## Sc-Cu compound ScCu5 [P6/mmm]
r2SCAN results
unit-cell edge length a: 4.838 Å
lattice constant c: 4.046 Å